First-principles data

Task: estimate the DFT-PBEsol result for orthorhombic FeZrPb (space group Ima2).
Answer: theoretical density 10.62 g/cm³, average nearest-neighbor distance 2.617 Å, unit-cell parameter a 5.633 Å, cell length b 6.146 Å, cell length c 6.400 Å and mean bond length between the Zr site and its 15 nearest neighbours 3.166 Å

Q: What does DFT-PBEsol give for trigonal Ge4Sn2STe5 (space group P3m1)?
A: The theoretical density is 6.244 g/cm³, the average nearest-neighbor distance is 2.860 Å, the unit-cell parameter a is 4.189 Å, the cell length c is 20.96 Å and the mean bond length between the Ge site and its 6 nearest neighbours is 2.951 Å.